Calculated properties

Crystal	Symmetry	System	Method	Result
Co3Ni2Si10	C2/m, #12	+2.4% (001) biaxial strain	MACE-MPA-0 (machine-learned potential)	strain energy per atom 10.53 meV per atom; avg. in-plane stress (+ = tension) 5.220 GPa
SnSi5C6	C2, #5	+2.4% (100) biaxial strain	SevenNet-0 (machine-learned potential)	strain energy per atom 17.27 meV per atom; avg. in-plane stress (+ = tension) 9.937 GPa
YScN2	P4/mmm, #123	uniaxial strain ∥ [100]: -4.5%, transverse dimensions constant	DFT-PBEsol	strain energy per atom 33.23 meV per atom; tension-positive uniaxial stress -18.90 GPa
CSiO4	I4_1md, #109	under uniaxial strain of +2.4% in the [110] direction	PET-OMat-S (machine-learned potential)	strain energy per atom 1.680 meV per atom; tension-positive uniaxial stress 2.282 GPa